wurtzite AlN (space group P63mc), Li on Al's site next to Sc on Al's site, charge -2, atom: Sc with 5 N at 1.96 to 2.85 Å, part of the defect by HSE06 ΔSCF on r2SCAN geometries (remark: such values missed their lab check, which had only other elements) -> Sc 2p XPS chemical shift vs. Sc on the Al site (q = 0) -1.29 eV